Simulation summary

DyRhTe in F-43m was studied in r2SCAN (remark: 4f moments left out), where its magnetic moment equals 0.00 μB/atom.